Formula	Case	Functional	Remark	A_iso(⁵⁵Mn) [MHz]	Axial hyperfine constant b(⁵⁵Mn) (A∥ = A_iso + 2b) [MHz]
wurtzite GaN	(As_N + Mn_Ga) complex, charge 0, spin 2, about C3v symmetry, nucleus: Mn with 3 N at 1.99 to 2.00 Å and 1 As at 2.31 Å, part of the defect and with the most spin	PBEsol on HSE06 geometries	transition-metal guests' couplings missed their lab check; the orbital term is left out, and may be large	-78.0	-25.2